LaGa$_2$ (0001) (P6/mmm) on Cu (111) (Fm-3m) by r2SCAN+rVV10 => work of separation 2.85 J/m², shortest distance across 2.54 Å, contact potential -0.704 eV
CdBr$_2$ (0001) (P6$_3$mc) [4H polytype]/Pr$_2$O$_3$ (0001) (P-3m1) interface by r2SCAN+rVV10 with HSE06 band edges (remark: 4f levels left out) => valence offset (film less substrate) -1.48 eV, conduction offset (film less substrate) -2.79 eV
HfS3 on MoTeSe by r2SCAN+rVV10 => binding energy 17.5 meV/Å², spacing 3.43 Å, interface dipole -0.0371 eV
Pt (111)/A-type sesquioxide-type La$_2$O$_3$ (0001) by r2SCAN+rVV10 with HSE06 band edges => electron barrier 3.32 eV
SmSF (001) (P4/nmm) on InAs (100) (F-43m) by r2SCAN+rVV10 => work of separation 0.315 J/m², shortest distance across 2.88 Å, interface dipole 0.228 eV
Cu$_2$CdSiSe$_4$ (010) (Pmn2$_1$) on SrAgP (10-10) (P6$_3$/mmc) by r2SCAN+rVV10 => work of separation 0.557 J/m², shortest distance across 2.25 Å, interface dipole 0.484 eV
Li2O(111)/LiCoO2(0001) by r2SCAN+rVV10 => work of separation 1.36 J/m², shortest distance across 1.86 Å, interface dipole 1.20 eV
La (0001) (P6$_3$/mmc) on Ti$_5$Si$_3$ (0001) (P6$_3$/mcm) by r2SCAN+rVV10 => work of separation 2.60 J/m², shortest distance across 2.83 Å, contact potential -1.05 eV
LiI (110) (Fm-3m)/SrP (10-10) (P-62m) interface by r2SCAN+rVV10 with HSE06 band edges => valence offset (film less substrate) -2.58 eV, conduction offset (film less substrate) 1.25 eV
Hf$_{18}$Mo$_8$B$_3$ (C2/m) by r2SCAN => energy of formation -0.20 eV/atom
2D heterostructure PtTeS/WSSe by HSE06 with r2SCAN's spin-orbit shift (remark: unreliable, as it has next to no gap) => calculated lower sheet's gap 1.90 eV, calculated upper sheet's gap 1.23 eV
SrF$_2$ (111) (Fm-3m)/SrMg$_2$Sb$_2$ (0001) (P-3m1) interface by r2SCAN+rVV10 with HSE06 band edges => valence offset (film less substrate) -5.98 eV, conduction offset (film less substrate) 1.79 eV
Cu (111) (Fm-3m) on ZnF$_2$ (110) (P4$_2$/mnm) by r2SCAN+rVV10 => shortest distance across 2.01 Å, interface dipole -0.942 eV
film of Au (111) (Fm-3m) on MgO (100) (Fm-3m), fit 2 by r2SCAN+rVV10 with HSE06 band edges (remark: this method failed a lab check: a barrier's change between two metals on one substrate) => electron barrier 4.44 eV, hole barrier 2.25 eV
Pd$_3$Sn (111) (Pm-3m) on BAs (111)B (F-43m), fit 2 by r2SCAN+rVV10 => shortest distance across 1.93 Å, interface dipole -0.410 eV
CdS (0001)B (P6$_3$mc) on Bi$_2$Se$_3$ (0001) (R-3m), fit 2 by r2SCAN+rVV10 => work of separation 0.424 J/m², shortest distance across 3.03 Å, interface dipole 0.364 eV
SnO (001) (P4/nmm) on SnS (100) (Pnma) by r2SCAN+rVV10 => work of separation 0.318 J/m², shortest distance across 3.78 Å, interface dipole 0.0272 eV
Al$_{0.0625}$Ga$_{0.9375}$As/GaAs$_{0.75}$Sb$_{0.25}$ heterostructure, pseudomorphic on GaAs(001) by HSE06 + spin-orbit coupling => electron barrier from the first layer into the second -0.0118 eV, hole barrier from the first layer into the second -0.420 eV, calculated first layer's gap 1.37 eV, calculated second layer's gap 0.941 eV
In (101) (I4/mmm) on CaS (100) (Fm-3m) by r2SCAN+rVV10 => shortest distance across 2.94 Å, interface dipole 1.01 eV
BaF$_2$ (110) (Fm-3m) on ZnGa$_2$O$_4$ (110) (Fd-3m) by r2SCAN+rVV10 => work of separation 0.931 J/m², shortest distance across 1.98 Å, interface dipole -2.11 eV
Cs2RbAgGe9 (P4) by r2SCAN => energy of formation -0.08 eV/atom
ML WS$_2$ contacted by graphite by r2SCAN+rVV10 with HSE06 band edges (remark: this method failed a lab check: a barrier's change between two contacts, against spectra) => electron barrier 0.718 eV, hole barrier 1.35 eV
CaSnO3/LaScO3 on LaScO3(001) by a dielectric-dependent hybrid + spin-orbit coupling => hole barrier from the first layer into the second -0.688 eV, calculated first layer's gap 4.53 eV, calculated second layer's gap 6.17 eV
Im-3m Mo(111) on P-3c1 Mg4Nb2O9(0001) by r2SCAN+rVV10 (remark: this method failed a lab check: work of separation) => work of separation 1.43 J/m²
Sr$_7$In$_3$O$_2$ (Cmmm) by r2SCAN (remark: the magnetic order is undecided) => net moment 0.02 μB/atom
AlP (110) (F-43m) on PbS (100) (Fm-3m) by r2SCAN+rVV10 => work of separation 0.663 J/m², shortest distance across 2.27 Å, interface dipole 1.34 eV
Nb$_3$Si (110) (P4$_2$/n) on Sr$_3$BiN (110) (Pm-3m), fit 2 by r2SCAN+rVV10 (remark: this method failed a lab check: work of separation) => work of separation 1.76 J/m²
Ti$_6$SnN$_3$ (Cmcm), partner: MgO(001) by r2SCAN+rVV10 => work of adhesion to MgO(001) by r2SCAN+rVV10 2.28 J/m², wetting ratio with MgO(001) by r2SCAN+rVV10 0.66
Cr(110) on ZrO2(001) (baddeleyite structure) by r2SCAN+rVV10 with HSE06 band edges => electron barrier 1.12 eV
Na$_3$CuTa$_2$Sb$_2$O$_{12}$ (P4$_2$/n) by r2SCAN => bulk modulus 168 GPa
AlPO$_4$ (0001) (P3$_1$21)/SrGeTeO$_6$ (0001) (P312) interface by r2SCAN+rVV10 with HSE06 band edges => valence offset (film less substrate) 1.33 eV, conduction offset (film less substrate) 3.93 eV
Au (111) (Fm-3m) on ZnGa$_2$S$_4$ (100) (I-4) by r2SCAN+rVV10 => shortest distance across 2.37 Å, interface dipole -0.780 eV